Computed values

monoclinic SnGeSi4O12 in C2, no. 5 by TPSS (remark: doubtful: it includes the strain energy of another functional's geometry) -> energy of mixing ΔE_mix (reference states: GeSi2O6 and SnSi2O6, both in space group C2) 4.587 meV per atom